Crystal, Symmetry, Case, Method, Result
GaAlAsP, R3m, temperature: 300, DFT-r2SCAN, "r2SCAN Boltzmann-transport lattice thermal conductivity κ_l along the best-conducting direction at 300 K 51.69 W/(m·K); average lattice thermal conductivity κ_L at 300 K without isotope scattering (Boltzmann transport equation, r2SCAN) 48.37 W/(m·K); τ_4ph⁻¹/τ_tot⁻¹ for heat-carrying modes (r2SCAN-BTE, T = 300 K) 8.3 %; Λ_50 at 300 K (phonon BTE, r2SCAN) 179.1 nm; BTE-calculated LTC along the a axis at 300 K using r2SCAN 51.69 W/(m·K); r2SCAN lattice thermal conductivity κ_L in the b direction at 300 K from the phonon Boltzmann equation 51.69 W/(m·K)"
AgIn2PSe2, I-4m2, -, r²SCAN+rVV10, r2SCAN Boltzmann-transport lattice thermal conductivity κ_l along the best-conducting direction at 300 K 1.54 W/(m·K)
CdZnSeS, R3m, -, r²SCAN+rVV10, r2SCAN Boltzmann-transport lattice thermal conductivity κ_l along the best-conducting direction at 300 K 5.45 W/(m·K)
TiGeO4, Cmmm, -, DFT-r2SCAN, r2SCAN Boltzmann-transport lattice thermal conductivity κ_l along the best-conducting direction at 300 K 27.62 W/(m·K)